Simulation summary

Calculations on an O atom (bonded to 2 Ga and 2 Zn at 1.88 to 2.19 Å) in In-Ga-Zn oxide (amorphous, 1:3:6 metal atomic ratio) (melt-quench model no. 3, without defects) with DFT-r2SCAN (remark: such values missed their lab check; a learned potential made the glass) yield a quadrupole coupling C_Q of ¹⁷O of 1.87 MHz and a field-gradient asymmetry η of 0.55. With harmonic transition-state theory on RPBE//rev-vdW-DF2, we obtain for the reaction Pt(PF$_3$)$_2$* → Pt(PF$_3$)* + PF$_3$* on Si-terminated PtSi(011) (axes b < a < c) a log10 of the forward rate constant in s⁻¹ (200 °C) of 3.2, a log10 of the forward rate constant in s⁻¹ (300 °C) of 4.9, a log10 of the forward rate constant in s⁻¹ (400 °C) of 6.1 and a log10 of the backward rate constant in s⁻¹ (300 °C, per site at unit coverages) of 10.5. Calculations on SiH$_2$(SiH$_3$)-SiH$_3$(aq) (prior to attack on the bond marked by the dash) with ωB97M-V/SMD//B3LYP-D4 yield a Si-Si Wiberg bond order (bond to the leaving group) of 1.01, an intrinsic atomic orbital charge on the central Si of 0.20 e, an intrinsic atomic orbital charge on the leaving Si of 0.40 e, a HOMO energy of -9.796 eV and a LUMO energy (may be a diffuse state) of 1.121 eV. Calculations on an unsupported 5-cation-layer HfO$_2$ (-111) slab cleaved from the monoclinic P21/c phase (after adsorption of 5 H$_2$O per 44 Å² on each of the two surfaces) with r2SCAN+rVV10 (remark: not checked against measurements; some molecules are loosely bound and turn easily; sensitive to the arrangement of H) yield a magnitude of the difference between its faces' vacuum levels of 0.00 eV and a change in ionisation energy from the bare film (from the bulk band edge, mean of both faces) of -0.73 eV. With B2GP-PLYP-D3(BJ)//ωB97X-D3(BJ), we obtain for the gas-phase ion-pair formation e⁻ + TiF4(PMe3) → TiF4⁻ + PMe3⁺ + e⁻ (remark: not checked against measurements) a thermochemical threshold energy at 0 K of 6.80 eV. Calculations on AlN(0001), with NH2 on three in four of the top Al atoms and NH3 on the rest, after replacing 1.0 NH2 per nm² by Cl (1.00 nm² cell) with r2SCAN+rVV10 (remark: from a provisional projection; the polar slab has an unscreened field) yield a mean Cl-Al ICOHP (added Cl bonded to 1 Al) of -5.71 eV and a mean Cl-Al bond order ICOBI (added Cl bonded to 1 Al) of 0.64. With harmonic transition-state theory on RPBE//rev-vdW-DF2, we obtain for SiClF(a) → SiF(a) + Cl(a) on the Si-terminated (112) face of the tetragonal polymorph of MoSi$_2$ (remark: the surface itself rearranges) a log10 of the backward rate constant in s⁻¹ (300 °C, per site at unit coverages) of 6.9. Calculations on the reaction O-H* + HfCp(OMe)3 → O-Hf(C5H5)(OMe)2* + MeOH (HfCp(OMe)3 = (cyclopentadienyl)trimethoxohafnium) on amorphous SiO2 with 4.1 OH per nm² (1.45 nm² cell, gas at 10 Pa) with transition-state theory on ωB97M-V//r2SCAN+rVV10 (remark: r2SCAN+rVV10 missed its lab check on sticking probabilities; one patch of a glass that a learned potential made; the slab has a lower form) yield a Arrhenius activation energy of the reaction from the adsorbed state (250 °C) of 0.28 eV, a log10 of the rate constant of the reaction from the adsorbed state in s⁻¹ (250 °C) of 9.9, a log10 of the reverse rate constant in s⁻¹ (250 °C) of 5.9 and a log10 of the reaction probability per collision (250 °C) of -0.1.